Calculated properties

bare Mo(110), inhibitor layer of benzenethiol (bound by PhSH → C6H5* + S* + ½ H2), 1.54 nm² cell, 0.7 molecules per nm² by r2SCAN+rVV10 (remark: the first product reacted further; this form may be reached only by further steps) → mean length of the C-Mo bonds to the surface 2.32 Å, mean Bader charge of a molecule's largest adsorbed fragment -1.49 e, change in the cell's dipole moment from the uninhibited surface (positive if its positive end points outward) 0.38 e Å